Computed values

When NiSe2 (Pa-3) is measured, the Debye temperature is 297 K (calorimetric). Calculations on NiSe2 in Pa-3 with PBEsol yield a Poisson's ratio from the Hill-averaged bulk and shear moduli of 0.306, a longitudinal sound velocity vl (polycrystalline) of 4.914 km/s, an aggregate shear-wave velocity VS of 2.598 km/s and an elastic-constant Debye temperature TD of 339.5 K.

With r2SCAN, we obtain for C15 HfNi2 in Fd-3m a Poisson's ratio from the Hill-averaged bulk and shear moduli of 0.291, a longitudinal sound velocity vl (polycrystalline) of 5.133 km/s, an aggregate shear-wave velocity VS of 2.786 km/s and an elastic-constant Debye temperature TD of 388.9 K.

Calculations on hexagonal BiNiV in P6_3/mmc with PBEsol (remark: not the ground state) yield a Poisson's ratio from the Hill-averaged bulk and shear moduli of 0.371, a longitudinal sound velocity vl (polycrystalline) of 4.058 km/s, an aggregate shear-wave velocity VS of 1.837 km/s and an elastic-constant Debye temperature TD of 246.0 K.

Calculations on cubic Co3NbTe4 in P-43m with SG4 yield a Poisson's ratio from the Hill-averaged bulk and shear moduli of 0.343, a longitudinal sound velocity vl (polycrystalline) of 3.410 km/s, an aggregate shear-wave velocity VS of 1.669 km/s and an elastic-constant Debye temperature TD of 201.4 K.

With GAM, we obtain for rock-salt PSc in Fm-3m a Poisson's ratio from the Hill-averaged bulk and shear moduli of 0.227, a longitudinal sound velocity vl (polycrystalline) of 7.136 km/s, an aggregate shear-wave velocity VS of 4.243 km/s and an elastic-constant Debye temperature TD of 528.9 K.

With r2SCAN, we obtain for cubic CaO4Y2 in Fd-3m (same cell size and shape as CaLa2O4) a Poisson's ratio from the Hill-averaged bulk and shear moduli of 0.189, a longitudinal sound velocity vl (polycrystalline) of 5.668 km/s, an aggregate shear-wave velocity VS of 3.511 km/s and an elastic-constant Debye temperature TD of 434.7 K.

Calculations on BaPdZn3 in Pm-3m with PBEsol yield a Poisson's ratio from the Hill-averaged bulk and shear moduli of 0.329, a longitudinal sound velocity vl (polycrystalline) of 3.838 km/s, an aggregate shear-wave velocity VS of 1.938 km/s and an elastic-constant Debye temperature TD of 227.8 K.

Calculations on cubic Cl6Cs2RhTl in Fm-3m with r2SCAN yield a Poisson's ratio from the Hill-averaged bulk and shear moduli of 0.296, a longitudinal sound velocity vl (polycrystalline) of 2.992 km/s, an aggregate shear-wave velocity VS of 1.610 km/s and an elastic-constant Debye temperature TD of 171.5 K.